Fe3Pt13 (Amm2) was studied in DFT (r2SCAN), where its volume equals 14.9 Å³ per atom.
Within DFT (r2SCAN), monoclinic EuY<sub>3</sub>(PO<sub>4</sub>)<sub>4</sub> (Cm, no. 8) is found to have a volume of 12.1 Å³ per atom.
LaY2Al3 (P4/mmm) was studied in DFT (r2SCAN), where its volume equals 24.8 Å³ per atom.
Within DFT (r2SCAN), monoclinic KMgCl<sub>3</sub>·6H<sub>2</sub>O (C2/c, no. 15) is found to have a volume of 12.6 Å³ per atom.
tetragonal RhIr<sub>3</sub>Ga<sub>4</sub> (P4/mmm, no. 123) was studied in DFT (r2SCAN), where its volume equals 13.8 Å³ per atom.
Within r²SCAN+rVV10, monoclinic Tl<sub>2</sub>PaI<sub>2</sub>Cl<sub>4</sub> (C2/m, no. 12) is found to have a volume of 36.2 Å³ per atom.
Sc2Pd6Pt (Fmmm) was studied in DFT (r2SCAN), where its volume equals 15.8 Å³ per atom.
rhombohedral Sb<sub>3</sub>Te (R-3m, no. 166) was studied in r²SCAN+rVV10, where its volume equals 29.9 Å³ per atom.